Simulation summary

Al$_4$CO$_4$ in Cm, #8
functional: r2SCAN meta-GGA
density-of-states mass of the electrons: 0.39 mₑ
electron mass in the lightest direction: 0.37 mₑ
electron mass in the heaviest direction: 0.43 mₑ
electrons' distance to the next band at their edge: 2.72 eV
density-of-states mass of the holes: 9.95 mₑ
hole mass in the lightest direction: 3.46 mₑ

KSr$_3$Ge$_4$ in Pmm2, #25
functional: GGA-PBEsol
density: 4.30 g/cm³
states at Fermi level: 0.29 per eV per atom

YCuTe$_2$ in P3m1, #156
functional: r2SCAN meta-GGA
electronic permittivity: 10.59
lowest optical vibration at Γ: 69 cm⁻¹
highest vibration at Γ, with the longitudinal shift: 201 cm⁻¹

LiTe$_7$ in Pm$\bar{3}$m, #221
functional: r2SCAN+rVV10
formation energy: -0.2 eV/atom

NaAc$_2$Cu$_3$O$_6$ in C2/m, #12
functional: r2SCAN+rVV10, for the best-conducting or the mean polarisation
photon energy at which transitions between bands give an ε2 of 1 for the best-conducting or the mean polarisation: 2.27 eV
energy of the lowest plasmon for the best-conducting or the mean polarisation: 1.92 eV

Hf$_2$CuGaSb$_2$ in P$\bar{4}$m2, #115
functional: r2SCAN+rVV10
net magnetic moment: 0.0 μB/atom

SrGeSeS in P2$_1$, #4
functional: r2SCAN+rVV10
density: 4.57 g/cm³
energy above competing phases: 18 meV/atom
cohesive energy: 4.32 eV/atom

LiMoP$_2$ in R$\bar{3}$m, #166
functional: r2SCAN+rVV10
formation energy: -0.5 eV/atom